Computed values

reaction AlI* → Al* + I* on Al/Co-terminated CoAl(110) precovered with 5.5 P per nm², 0.91 nm² cell; rev-vdW-DF2; Al-I distance in the transition state (breaking bond) 3.52 Å; magnitude of the transition state's imaginary frequency (rigid slab) 34 cm-1; net Bader charge on the adsorbate in the transition state 1.20 e; zero-point correction to the forward barrier -0.01 eV